Calculated properties

We ran r²SCAN-D4//ωB97X-D3(BJ) on the reactant complex of the gas-phase abstraction WH2Cp2 + OH → WHCp2 + H2O (doublet) (remark: not checked against measurements; strong spin-orbit coupling is left out) and found that its enthalpy at 298 K relative to the separated reactants is -152.7 kJ/mol.
We ran r²SCAN-D4//ωB97X-D3(BJ) on the product complex (PC) for the ligand exchange VOCl3(g) + Zn(C2H5)2(g) → VO(C2H5)Cl2(g) + Zn(C2H5)Cl(g) (S = 0) (remark: not checked against measurements) and found that its enthalpy at 298 K relative to the separated reactants is -82.9 kJ/mol.
When a reaction intermediate of MoOF4 + Al(CH3)3 → MoO(CH3)F3 + Al(CH3)2F (ligand exchange, gas phase) (on the singlet surface, new bonds made with the old ones still present) is calculated with PW6B95-D3(BJ)//ωB97X-D3(BJ) (ωB97X-V for some structures) (remark: not checked against measurements), the enthalpy at 298 K relative to the separated reactants is -71.4 kJ/mol.
When the product complex of the gas-phase reaction MoOCl4 + Si(OCH3)(OSiH3)3 → MoO(OSi(OSiH3)3)Cl3 + CH3Cl (singlet; second reactant: a molecular model of a methoxy group; surface modeled: silica) is calculated with PBE0-D3(BJ)//ωB97X-D3(BJ) (remark: not checked against measurements), the enthalpy at 298 K relative to the separated reactants is -80.7 kJ/mol.
When the reactant complex of the gas-phase reaction Al(CH3CH(CH3)O)(CH3)2 + HOSiH2OSiH2OH → Al(OSiH2OSiH2OH)(CH3CH(CH3)O)(CH3) + CH4 (singlet; second reactant: a molecular model of a pair of neighbouring silanols; surface modeled: silica) is calculated with ωB97M-V//ωB97X-D3(BJ) (remark: not checked against measurements), the enthalpy at 298 K relative to the separated reactants is -121.4 kJ/mol.
When an intermediate of the gas-phase ligand exchange ScCp3 + Al(CH3)3 → Sc(CH3)Cp2 + Al(CH3)2Cp (singlet, with both the old and the new bonds) is calculated with PBE0-D3(BJ)//ωB97X-D3(BJ) (remark: not checked against measurements), the enthalpy at 298 K relative to the separated reactants is -45.7 kJ/mol.
When an intermediate of the gas-phase ligand exchange RhCl(CO)2 + Al(N(CH3)2)3 → Rh(N(CH3)2)(CO)2 + Al(N(CH3)2)2Cl (on the singlet surface, new bonds made with the old ones still present) is calculated with PW6B95-D3(BJ)//ωB97X-D3(BJ) (remark: not checked against measurements), the enthalpy at 298 K relative to the separated reactants is -232.2 kJ/mol.
We ran ωB97M-V//ωB97X-D3(BJ) on the product complex in the MoO2Br + SiBrCl3 abstraction channel of the gas-phase MoO2Br2 + SiCl3 reaction (spin doublet) (remark: not checked against measurements) and found that its enthalpy at 298 K relative to the separated reactants is -94.1 kJ/mol.
We ran PW6B95-D3(BJ)//ωB97X-D3(BJ) on the reactant complex of the gas-phase reaction Si(OCH3)3(CH2CH2CH3) + Si(OH)3(Si(OH)3) → Si(OCH3)2(Si(OH)3)(CH2CH2CH3) + Si(OH)3(OCH3) (singlet; second reactant: a molecular model of an oxygen vacancy, which is an Si-Si bond; surface modeled: silica) (remark: not checked against measurements) and found that its enthalpy at 298 K relative to the separated reactants is -49.8 kJ/mol.
We ran r²SCAN-D4//ωB97X-D3(BJ) on the product complex (PC) for the ligand exchange BCl3(g) + Al(C2H5)3(g) → BCl2CH2CH3(g) + Al(C2H5)2Cl(g) (S = 0) (remark: not checked against measurements) and found that its enthalpy at 298 K relative to the separated reactants is -174.4 kJ/mol.
We ran PBE0-D3(BJ)//ωB97X-D3(BJ) on the product complex of the gas-phase protolysis Ta((CH3)3CN)(N(CH3)2)3 + HCl → Ta((CH3)3CN)(N(CH3)2)2Cl + HN(CH3)2 (S = 0) (remark: not checked against measurements) and found that its enthalpy at 298 K relative to the separated reactants is -153.9 kJ/mol.
We ran ωB97M-V//ωB97X-D3(BJ) on the product complex of the gas-phase silylation Cu(acac)2 + SiH4 → Cu(SiH3)(acac) + Hacac (doublet; Hacac: acetylacetone (enol), acac: acetylacetonate) (remark: not checked against measurements) and found that its enthalpy at 298 K relative to the separated reactants is 67.4 kJ/mol.
We ran PW6B95-D3(BJ)//ωB97X-D3(BJ) on the reactant complex of the gas-phase protolysis RhCl(CO)2 + (CH3)2NNH2 → Rh(CH3N(CH3)NH)(CO)2 + HCl (singlet) (remark: not checked against measurements) and found that its enthalpy at 298 K relative to the separated reactants is -151.4 kJ/mol.
We ran r²SCAN-D4//ωB97X-D3(BJ) on the reactant complex of the gas-phase ligand exchange Ru(C2H5)Cp(CO)2 + AlH3 → RuH(C2H5)(CO)2 + AlH2Cp (S = 0) (remark: not checked against measurements) and found that its enthalpy at 298 K relative to the separated reactants is -45.6 kJ/mol.
We ran ωB97M-V//ωB97X-D3(BJ) on the reactant-complex minimum on the gas-phase potential energy surface for the protolysis TiI4 + (CH3)3CNH2 → Ti((CH3)3CNH)I3 + HI (S = 0) (remark: not checked against measurements) and found that its enthalpy at 298 K relative to the separated reactants is -56.6 kJ/mol.
We ran PW6B95-D3(BJ)//ωB97X-D3(BJ) on an intermediate of the gas-phase reaction HfI4 + HOSiH2OSiH2OH → Hf(OSiH2OSiH2OH)I3 + HI (singlet, whose only reacting bonds are the old Hf-I and the old H-O and the new Hf-O and the new H-O; path: proton relay through the neighboring OH; second reactant: a molecular model of a pair of neighbouring silanols; surface modeled: silica) (remark: not checked against measurements) and found that its enthalpy at 298 K relative to the separated reactants is -52.1 kJ/mol.
When the product complex of the gas-phase ligand exchange Ir(EtCp)(chd) + Al(CH3)3 → Ir(CH3)(chd) + Al(EtCp)(CH3)2 (singlet; chd: 1,3-cyclohexadiene) is calculated with PBE0-D3(BJ)//ωB97X-D3(BJ) (remark: not checked against measurements), the enthalpy at 298 K relative to the separated reactants is 19.5 kJ/mol.
We ran PW6B95-D3(BJ)//ωB97X-D3(BJ) on the product complex of the gas-phase reaction Mo(N(CH3)2)4 + SiH3OH → Mo(N(CH3)2)3(OSiH3) + HN(CH3)2 (singlet; second reactant: a molecular model of a lone silanol, in its smallest model; surface modeled: silica) (remark: not checked against measurements) and found that its enthalpy at 298 K relative to the separated reactants is -67.3 kJ/mol.
When the reactant complex of the gas-phase oxygen transfer Ir(acac) + N2O → IrO(acac) + N2 (singlet; acac: acetylacetonate) is calculated with PBE0-D3(BJ)//ωB97X-D3(BJ) (remark: not checked against measurements; strong spin-orbit coupling is left out), the enthalpy at 298 K relative to the separated reactants is -153.6 kJ/mol.
We ran r²SCAN-D4//ωB97X-D3(BJ) on the product complex of the gas-phase protolysis Ru(EtCp)(dmpd) + CH3OH → Ru(CH3O)(dmpd) + EtCpH (singlet; EtCpH: 1-ethylcyclopentadiene, dmpd: 2,4-dimethylpentadienyl) (remark: not checked against measurements) and found that its enthalpy at 298 K relative to the separated reactants is 97.4 kJ/mol.
We ran PBE0-D3(BJ)//ωB97X-D3(BJ) on the product complex (PC) for the ligand exchange Ti(CH3)Cl3(g) + Al(CH3)3(g) → Ti(CH3)2Cl2(g) + Al(CH3)2Cl(g) (S = 0) (remark: not checked against measurements) and found that its enthalpy at 298 K relative to the separated reactants is -70.8 kJ/mol.
When the MoOF4···Si(NH2)4 pre-reactive complex leading to Mo(NHSi(NH2)3)(OH)F4 in the gas phase (singlet; second reactant: a molecular model of an amino group; surface modeled: silicon nitride) is calculated with PBE0-D3(BJ)//ωB97X-D3(BJ) (remark: not checked against measurements), the enthalpy at 298 K relative to the separated reactants is -66.7 kJ/mol.
We ran PBE0-D3(BJ)//ωB97X-D3(BJ) on the reactant-complex minimum on the gas-phase potential energy surface for the protolysis TaCl5 + HN(CH3)2 → Ta(N(CH3)2)Cl4 + HCl (S = 0) (remark: not checked against measurements) and found that its enthalpy at 298 K relative to the separated reactants is -123.7 kJ/mol.
When the pre-reaction complex of the gas-phase reaction WF6 + Si(OSiH3)3 → WF5 + SiF(OSiH3)3 (doublet; second reactant: a molecular model of an E′ centre, which is a threefold Si with an unpaired electron; surface modeled: silica) is calculated with PBE0-D3(BJ)//ωB97X-D3(BJ) (remark: not checked against measurements; strong spin-orbit coupling is left out), the enthalpy at 298 K relative to the separated reactants is -14.4 kJ/mol.